Nd2MgO3 (Immm) was studied in DFT-PBEsol, where its density equals 7.05 g/cm³, its energy above competing phases equals 105 meV/atom and its states at Fermi level equals 0.12 per eV per atom.